Calculated properties

compound; symmetry; system; functional; E(ε) − E(0) [meV atom⁻¹]; mean in-plane stress σ∥ (positive = tensile) [GPa]
TiWO5; Pmn21; -1% (010) biaxial strain; DFT (PBEsol); 3.427; -3.938
Sc2InGaN4; P21/m; -1.6% biaxial strain in the (001) plane; DFT (PBEsol); 8.324; -7.693